Simulation summary

| Crystal | Symmetry | Functional | Highest phonon frequency as q → 0 including the nonanalytic term [1/cm] |
|---|---|---|---|
| ZrS3 | P21/m | r2SCAN+rVV10, harmonic | 538 |